{"compound": "threefold-coordinated Si atom with one dangling bond and three Si neighbours, near the interface between HfSiO4 and Si(001)", "system": "0.6 Å into the Si from interface 1, the upper (001) face of Si against HfSiO4, total charge 0, reaction: Si-H + H2O → Si-OH + H2", "method": "r²SCAN", "remark": "one path at one site in one model; not checked against measurements", "barrier for the forward reaction [eV]": 2.05, "reverse activation energy [eV]": 1.43, "energy difference between final and initial states, E_f − E_i [eV]": 0.63}